DFT (r2SCAN) run on MgO (Fm-3m), Tc atom occupying a Mg lattice site, charge -1 (remark: such values missed their lab check, which had only other elements; the frozen core may make Mg's shifts 10 to 20% too large) finished: initial-state Mg 2p core-level binding-energy shift relative to the perfect crystal, averaged over 9 atoms 2.9 Å from the defect center = -0.35 eV, initial-state Mg 2p core-level binding-energy shift relative to the perfect crystal, averaged over 6 atoms 4.2 Å from the defect center = -0.47 eV